ωB97X-D3(BJ) run on gaseous GeF4(NHMe2), name: (dimethylamine)tetrafluorogermanium finished: largest ∠F–Ge–N = 180 °